First-principles data

r²SCAN predicts that TiV3W2 (P-3m1) has an Im ε_inter at ħω = 0.5 eV of 45, an Im ε_inter at ħω = 0.75 eV of 52, an Im ε_inter at ħω = 1 eV of 56, an Im ε_inter at ħω = 1.25 eV of 54, an Im ε_inter at ħω = 1.5 eV of 46 and an Im ε_inter at ħω = 2 eV of 33.